[DFT-r2SCAN] RbAuO (space group I4/mmm, #139): computed min. direct gap = 1.87 eV, computed E_gap with SO coupling = 1.72 eV